Calculated properties

BaCuSi2 [No. 63]
functional: HSE06
volume: 21.4 Å³/atom

AgCuSO4 [No. 82]
functional: HSE06
onset of strong absorption (10 per μm): 5.253 eV
reflectance at 589 nm: 8.032 %
refractive index at 589 nm: 1.791
extinction coefficient at 589 nm: 0.000
refractive index at 193 nm: 1.951
extinction coefficient at 193 nm: 0.124

MgHgGe2P4 [I-4]
functional: MS-PBEl
formation energy: -0.17 eV/atom

Sc3CoIn [No. 194]
functional: r2SCAN
formation energy: -0.34 eV/atom